| crystal | symmetry | functional | smallest palladium–palladium separation d$_{min}$ [Å] | distance between the nearest palladium and silver atoms [Å] | distance between the nearest strontium and palladium atoms [Å] |
|---|---|---|---|---|---|
| monoclinic AgPd$_{2}$Sr$_{2}$ | C2/c, No. 15 | r2SCAN | 2.75 | 2.77 | 3.11 |